At the r2SCAN-D4//ωB97X-D3(BJ) level, the gas-phase ion-pair formation e⁻ + YCl2(NEt2) → YCl2⁻ + NEt2⁺ (rearranged) + e⁻ (remark: not checked against measurements) shows a 0 K thermochemical threshold energy of 7.69 eV.

According to B2GP-PLYP-D3(BJ)//ωB97X-D3(BJ), the gas-phase dissociative ionization e⁻ + Co(C2Me2)(CO)2(NO) → Co(C2Me2)(CO)2 + NO⁺ + 2 e⁻ (C2Me2: 2-butyne) (remark: not checked against measurements; spin-contaminated) has a 0 K thermochemical threshold energy of 9.91 eV.